DFT results

According to vdW-DF3-opt1, tetragonal BSi2P (space group I-42d, no. 122) (P = 6 GPa) has a lowest optical phonon at the zone centre (negative if imaginary) of 193.0 cm⁻¹.

At the SevenNet-l3i5 (machine-learned potential) level, cubic Sn3InO (space group Pm-3m, no. 221) (-1% (001) biaxial strain) shows a lowest optical phonon at the zone centre (negative if imaginary) of -285.5 cm⁻¹.

At the DFT (PBEsol) level, tetragonal Sr4GeTe5 (space group I4/mmm, no. 139) (using the Sr4SnTe5 cell parameters) (remark: doubtful) shows a mean electronic relative permittivity of 10.70 and a long-wavelength refractive index (mean over directions) of 3.272.

At the MS-PBEl level, tetragonal ScAuF4 (space group P4/mmm, no. 123) shows a mean electron mass of 0.64 m_e.

At the mTASK level, rhombohedral Ba2PdSe (space group R-3m, no. 166) (remark: doubtful) shows a hole mass (harmonic mean over directions) of 0.588 m_e.

At the MACE-MPA-0 (machine-learned potential) level, LaOs2Si2 (space group I4/mmm) shows a highest zone-centre vibration of the computed cell of 343.7 cm⁻¹.

At the DFT (r2SCAN) level, La2SSe2 (space group Immm) shows a lowest optical phonon at the zone centre (negative if imaginary) of 72.21 cm⁻¹, a mean lattice thermal conductivity at 300 K of 4.812 W/(m K) and a mean lattice thermal conductivity at 300 K with a single isotope of each element of 4.861 W/(m K).

At the r2SCAN+D3(BJ) level, ZnIn2GeO6 (space group R3) shows a static permittivity of 14.2.

According to DFT (PBEsol), orthorhombic Ca2HgF6 (space group Immm, no. 71) (+2.4% biaxial strain parallel to (001), zero out-of-plane strain) has a calculated band gap of 2.98 eV.

According to hybrid DFT (HSE06), orthorhombic CaMn2O5 (space group Pmmn, no. 59) has a net moment of 0.00 μB/atom.

At the DFT (r2SCAN) level, orthorhombic Sc2Mg (space group Cmcm, no. 63) (remark: without LO-TO splitting) shows a top optical phonon of 264 cm-1.

According to MN15, orthorhombic YMoN3 (space group Ama2, no. 40) has a calculated band gap of 3.74 eV.